DFT results

At the a collision-limit estimate on r2SCAN-D4//PBE0-D3(BJ) level, the gas-phase reaction Ta(NEt2)5 → Ta(NEt2)4 + NEt2 (remark: not checked against measurements) shows an upper-limit estimate of log10(k_∞ / s⁻¹) at T = 200 °C of -4.4, an upper-limit estimate of log10(k_∞ / s⁻¹) at T = 300 °C of 0.1 and an upper-limit estimate of log10(k_∞ / s⁻¹) at T = 400 °C of 3.3.